Calculated properties

Task: estimate the rev-vdW-DF2//r2SCAN+rVV10 result for MoO2Cl2 adsorbed on a full inhibitor layer of 2,2,6,6-tetramethyl-3,5-heptanedione (enol) (bound by Hthd + OH* → C11H19O2* + H2O; 1.4 per nm²), less one molecule per cell, on a-SiO2 (4.1 OH/nm²) (simulation cell cross-section 1.45 nm²) (remark: not checked against measurements; one patch of a glass that a learned potential made; the slab has a lower form).
Answer: non-dissociative adsorption energy (negative if bound) -0.78 eV